Computed values

* Cu₇In₃ (C2), -1% uniaxial strain along [010]: PET-OMAD-S (machine-learned potential) energy relative to the unstrained structure 0.499 meV/atom, uniaxial stress (tension positive) -0.998 GPa
* Zr2TaNbN4 (P-6m2), +0.75% biaxial strain in the (11-20) plane: PET-OMat-S (machine-learned potential) energy relative to the unstrained structure 2.143 meV/atom, half-trace of the in-plane stress tensor (compression negative) 3.977 GPa
* coccinite (mercuric iodide), +2.4% biaxial strain in the (001) plane, other dimensions held: vdW-DF-cx (remark: doubtful: it relaxed to a cell whose proportions differ from the given one's by over 8%) energy relative to the unstrained structure 7.163 meV/atom, half-trace of the in-plane stress tensor (compression negative) 1.187 GPa
* Na₄O₈SSe (F222), -1.2% uniaxial strain along [100]: r2SCAN energy relative to the unstrained structure 0.436 meV/atom, uniaxial stress (tension positive) -0.863 GPa
* NbO₈Si₂Zr (I4̄m2), +3.6% uniaxial strain along [001], other dimensions held: PET-OMat-S (machine-learned potential) energy relative to the unstrained structure 19.08 meV/atom, uniaxial stress (tension positive) 14.53 GPa
* D019 yttrium trialuminide (P6₃/mmc), -1.2% biaxial strain in the (0001) plane: PET-OMAD-S (machine-learned potential) energy relative to the unstrained structure 2.008 meV/atom, half-trace of the in-plane stress tensor (compression negative) -1.419 GPa
* ordered W₀.₃₇₅Mo₀.₆₂₅N (P3̄m1), -3% biaxial strain in the (0001) plane, other dimensions held: PET-OMAD-S (machine-learned potential) energy relative to the unstrained structure 47.87 meV/atom, half-trace of the in-plane stress tensor (compression negative) -27.87 GPa
* Hf3ZrO8 (Amm2), -0.75% biaxial strain in the (001) plane: PET-OMat-S+D3(BJ) (machine-learned potential) energy relative to the unstrained structure 2.277 meV/atom, half-trace of the in-plane stress tensor (compression negative) -4.436 GPa
* GeO₆Si₂ (C2), -0.75% uniaxial strain along [001]: PBE energy relative to the unstrained structure 0.286 meV/atom, uniaxial stress (tension positive) -0.648 GPa
* BiGeSbTe₄ (C2/m), +2% biaxial strain in the (001) plane, other dimensions held: PET-OMat-S (machine-learned potential) energy relative to the unstrained structure 6.014 meV/atom, half-trace of the in-plane stress tensor (compression negative) 1.573 GPa
* yttrium metaborate (Ibam), +2.4% biaxial strain in the (100) plane: PET-OMat-S (machine-learned potential) energy relative to the unstrained structure 12.41 meV/atom, half-trace of the in-plane stress tensor (compression negative) 7.825 GPa
* AgLa₅Pb₃ (P6₃/mcm), +2.4% biaxial strain in the (10-10) plane: MACE-MPA-0 (machine-learned potential) energy relative to the unstrained structure 5.444 meV/atom, half-trace of the in-plane stress tensor (compression negative) 1.061 GPa
* As₄In₆NP (Pmm2), -1.2% biaxial strain in the (001) plane: GFN1-xTB (tight binding) energy relative to the unstrained structure 1.344 meV/atom, half-trace of the in-plane stress tensor (compression negative) -0.705 GPa
* ordered Co₂Hf₀.₅Zr₀.₅Si₂ (C2/m), -1.6% biaxial strain in the (001) plane: PET-OMat-S (machine-learned potential) energy relative to the unstrained structure 7.131 meV/atom, half-trace of the in-plane stress tensor (compression negative) -5.440 GPa
* Cd₂HgS₃ (P3m1), +2% biaxial strain in the (0001) plane, other dimensions held: PBE energy relative to the unstrained structure 6.897 meV/atom, half-trace of the in-plane stress tensor (compression negative) 2.233 GPa
* InGa5As5Sb (P3m1), -1.2% biaxial strain in the (0001) plane: r2SCAN energy relative to the unstrained structure 3.639 meV/atom, half-trace of the in-plane stress tensor (compression negative) -1.907 GPa